Computed values

Task: estimate the r2SCAN+rVV10//rev-vdW-DF2 result for CH3CH2OH* dissociation to CH3CHOH* + H* on O/Mo(110) with 10.7 O atoms/nm² (supercell area of 1.12 nm²) (remark: the same calculation in rev-vdW-DF2 missed its lab check on clean surfaces' barriers; the layer has a lower arrangement that the search missed; any barrier to entering the layer is left out).
Answer: TS energy vs. gas-phase reactant -0.07 eV

Task: estimate the rev-vdW-DF2 result for the dissociation of adsorbed (CH3)3CNH2 into CH3C(CH2)(CH3)NH2* and H* on Ir(111) bearing 1.9 hexafluoroacetylacetonate per nm² (1.61 nm² cell, hfac: hexafluoroacetylacetonate) (remark: this method missed its lab check on clean surfaces' barriers; any barrier to entering the layer is left out).
Answer: TS energy vs. gas-phase reactant -1.35 eV

Q: What does optB88-vdW//rev-vdW-DF2 give for the reaction chd* → cyclo[CH2CHCHCHCHCH]* + H* on Ru(0001) precovered with 2.0 CH2CHCHCH2 per nm² (1.02 nm² cell, chd: 1,3-cyclohexadiene) (remark: the same calculation in rev-vdW-DF2 missed its lab check on clean surfaces' barriers; the barrier may be too high, as the path starts above the reactants' lowest state; any barrier to entering the layer is left out)?
A: The TS energy vs. gas-phase reactant is -1.53 eV.